* amorphous Si$_{2}$N$_{2}$O with surface coverages of 1.7 nm⁻² for NH$_{2}$, 3.4 nm⁻² for OH and 3.4 nm⁻² for NH, butanethiol adsorbed, 1.18 nm² cell: HSE06-D3(BJ)//r²SCAN+rVV10 (remark: not checked against measurements; one patch of a glass that a learned potential made; the slab has a lower form) adsorption energy for molecular (undissociated) adsorption, negative if favourable -0.80 eV
* a-SiO$_{2}$ (4.1 OH/nm²), H2O adsorbed on a full inhibitor layer of bis(dimethylamino)dimethylsilane (bound by SiMe2(NMe2)2 + H* → SiC4H12N* + C2H7N; 2.1 per nm²), 1.45 nm² cell: r²SCAN+rVV10 (remark: this method missed its lab check on layers' densities and losses; one patch of a glass that a learned potential made; the slab has a lower form) adsorption energy for molecular (undissociated) adsorption, negative if favourable -0.72 eV
* clean (110) surface of molybdenum, Mo(CO)6 adsorbed on a full inhibitor layer of butylphosphonic acid (bound by BuPO3H2 → PC4H10O3* + ½ H2; 5.9 per nm²), less one molecule per cell,, 1.54 nm² cell: optB88-vdW//r²SCAN+rVV10 (remark: not checked against measurements; the reference layer relaxed to a lower form) adsorption energy for molecular (undissociated) adsorption, negative if favourable -0.59 eV
* AlN(0001) with 75% of the surface Al atoms bearing NH$_{2}$ and 25% bearing NH$_{3}$, butylphosphonic acid adsorbed, 1.00 nm² cell: ωB97M-V//r²SCAN+rVV10 (remark: not checked against measurements; the polar slab has an unscreened field) adsorption energy for molecular (undissociated) adsorption, negative if favourable -1.01 eV
* bare TiN(100), (benzene)(1,3-cyclohexadiene)ruthenium adsorbed on a full inhibitor layer of aniline (bound by aniline → C6H6N* + ½ H2; 4.5 per nm²), less one molecule per cell,, 1.78 nm² cell: rev-vdW-DF2//r²SCAN+rVV10 (remark: not checked against measurements; its electronic state is in doubt) adsorption energy for molecular (undissociated) adsorption, negative if favourable -0.60 eV
* bare Si0.5Ge0.5(100), with buckled dimers (p(2×2)), SiH2Cl2 adsorbed, 1.22 nm² cell: optB88-vdW//r²SCAN+rVV10 (remark: not checked against measurements; a lower, reacted state exists; one random arrangement of the alloy) adsorption energy for molecular (undissociated) adsorption, negative if favourable -0.52 eV
* amorphous Si$_{3}$N$_{4}$ film surface with NH$_{2}$ and NH site densities of 4.3 and 4.3 nm⁻², respectively, RuO4 adsorbed on a full inhibitor layer of 1,2,4-triazole (bound by triazole + NH2* → C2H2N3* + NH3; 3.4 per nm²), 1.16 nm² cell: HSE06-D3(BJ)//r²SCAN+rVV10 (remark: not checked against measurements; one patch of a glass that a learned potential made; the slab has a lower form) adsorption energy for molecular (undissociated) adsorption, negative if favourable -0.64 eV
* clean (111) surface of copper, tricarbonyl(trimethylenemethane)ruthenium adsorbed on a full inhibitor layer of 2,2,6,6-tetramethyl-3,5-heptanedione (enol) (bound by Hthd → C11H19O2* + ½ H2; 1.3 per nm²), 1.48 nm² cell: optB88-vdW//r²SCAN+rVV10 (remark: not checked against measurements; the inhibitors move aside, over an unknown barrier) adsorption energy for molecular (undissociated) adsorption, negative if favourable -0.29 eV
* H-covered Co(0001) (1 ML, fcc sites), (dimethylamino)trimethylsilane adsorbed, 0.84 nm² cell: r²SCAN+rVV10 (remark: not checked against measurements) adsorption energy for molecular (undissociated) adsorption, negative if favourable -0.64 eV
* bare W(110), (cyclopentadienyl)tris(dimethylamido)hafnium adsorbed on a full inhibitor layer of octylphosphonic acid (bound by OctPO3H2 → PC8H18O3* + ½ H2; 5.4 per nm²), 1.48 nm² cell: optB88-vdW//r²SCAN+rVV10 (remark: not checked against measurements) adsorption energy for molecular (undissociated) adsorption, negative if favourable -0.82 eV
* a-HfO$_{2}$ (6.7 OH/nm²), HfCl4 adsorbed on a full inhibitor layer of aniline (bound by aniline + OH* → C6H6N* + H2O; 4.2 per nm²), 1.19 nm² cell: rev-vdW-DF2//r²SCAN+rVV10 (remark: not checked against measurements; one patch of a glass that a learned potential made) adsorption energy for molecular (undissociated) adsorption, negative if favourable -0.44 eV
* a-InGaZnO$_{4}$ (6.9 OH/nm²), butanethiol adsorbed, 1.16 nm² cell: rev-vdW-DF2//r²SCAN+rVV10 (remark: not checked against measurements; one patch of a glass that a learned potential made; the slab has a lower form) adsorption energy for molecular (undissociated) adsorption, negative if favourable -0.83 eV
* OH-functionalized 4H-SiC(0001) with one group on each top-layer Si atom, butanethiol adsorbed, 0.98 nm² cell: optB88-vdW//r²SCAN+rVV10 (remark: not checked against measurements; on the hexagonally stacked one of this polytype's two terraces) adsorption energy for molecular (undissociated) adsorption, negative if favourable -0.64 eV
* clean (0001) surface of ruthenium, methoxo(methyl)bis(methylcyclopentadienyl)hafnium adsorbed on a full inhibitor layer of butanethiol (bound by BuSH → C4H9S* + ½ H2; 5.7 per nm²), less one molecule per cell,, 1.57 nm² cell: optB88-vdW//r²SCAN+rVV10 (remark: not checked against measurements) adsorption energy for molecular (undissociated) adsorption, negative if favourable -1.01 eV
* Cu$_{2}$O(100) with 5.6 bridging OH/nm² (model of native copper oxide), HfCl4 adsorbed on a full inhibitor layer of 3-hexyne (bound by hexyne + H* → C6H11*; 2.8 per nm²), less one molecule per cell,, 1.43 nm² cell: r²SCAN+rVV10 (remark: not checked against measurements; includes a rearrangement of the surface) adsorption energy for molecular (undissociated) adsorption, negative if favourable -1.43 eV
* dimerized Ge(100)-(2×1) surface saturated with one H atom per dimer atom, (dimethylamino)trimethylsilane adsorbed, 1.28 nm² cell: r²SCAN+rVV10 (remark: not checked against measurements) adsorption energy for molecular (undissociated) adsorption, negative if favourable -0.46 eV